ωB97X-D3(BJ) predicts that the reactant complex of the gas-phase ligand exchange InHF2 + BH3 → InH2F + BH2F (singlet) has a d(B–F) for the bond formed by the reaction of 3.70 angstrom and a Mayer bond order of the new B–F bond made by the reaction of 0.00.
ωB97X-D3(BJ) gives the gas-phase IrHF₅···BH₃ adduct formed prior to ligand exchange to IrH₂F₄ and BH₂F (quartet) a d(B–F) for the bond formed by the reaction of 1.53 angstrom and a Mayer bond order of the new B–F bond made by the reaction of 0.60.
ωB97X-D3(BJ) gives the gas-phase ligand exchange RuH(O)F3 + BH3 → RuH2(O)F2 + BH2F a B–F internuclear separation for the new bond in the second-listed product of 1.32 angstrom, a Mayer bond order between the newly bonded B and F atoms in the second product of 1.21 and a q_Hirshfeld(B) in product 2 of 0.26 e.